First-principles data

With HSE06, we obtain for Li on Al's site next to S on N's site in wurtzite AlN in P63mc (in its lowest form at each charge) (remark: not checked against measurements) a lowest principal elastic dipole moment at charge 0 (positive sign: defect expands the lattice) of 12.8 eV, an intermediate eigenvalue of the elastic dipole tensor in charge state 0 (positive for lattice expansion) of 19.5 eV and a largest principal value of the elastic dipole tensor in charge state 0 (positive for lattice expansion) of 19.6 eV.

Calculations on an isolated 0.72 nm thick (10-10) slab of Re in P63/mmc, No. 194 (6-atomic-layer slab, Re termination on both sides, each cut 0.80 Å above the adjacent layer, 300 K, current ∥ [0001]) with PBEsol + non-self-consistent spin-orbit coupling on rescaled r2SCAN geometries (remark: not checked against measurements) yield a conductance per unit width in the ballistic limit of 8.57 G₀/nm, a ballistic conductance per unit area of 0.929 ×10¹⁵ S/m², a ballistic G/A as a fraction of the bulk value of 0.934 and a conductivity relative to bulk at the same constant relaxation time of 0.532.